{"formula": "aqueous-phase scission of the germanium–oxygen bond in GeF3-OGe(OH)3 (a molecular model for GeO2) by the HF2⁻ ion", "case": "3 added explicit waters, c(etchant) = 1 mol/L, associative path instead of the lowest path located", "xc": "ωB97M-V/SMD//B3LYP-D4", "remark": "this method missed its lab check; rough, as a constrained structure stands in for a saddle", "Gibbs free energy barrier at 25 °C (largest rise from the reactants or any preceding minimum) [kJ mol⁻¹]": 52.6}